1. wurtzite GaN (space group P6_3mc), Fe on the Ga site next to a native N interstitial, charge +1, spin 5/2, about C1 symmetry, nucleus: Ga with 4 N at 1.89 to 2.09 Å, 3.48 Å from the atom with the most spin: DD-PBE0 on HSE06 geometries (remark: a state with opposed spins is lower; not HSE06's ground state; the isotropic part lacks core polarization) isotropic hyperfine parameter a(⁶⁹Ga) 11.3 MHz, b(⁶⁹Ga) (axial hf term, A∥ = a + 2b) 3.02 MHz